Calculated properties

diamond cubic Si in Fd3̄m, Te-Pt pair (Te_Si–Pt_Si), in its lowest form at each charge by DD-r2SCAN → lowest of the three principal elastic dipole components, charge +1, Fermi level pinned to the VBM (positive = lattice dilation) -0.9 eV, elastic dipole tensor, middle principal component, q = +1, E_F at VBM, positive if the defect expands the lattice 7.0 eV, P_max(q = +1, E_F = E_VBM), largest eigenvalue of the elastic dipole tensor (positive = expansion) 15.3 eV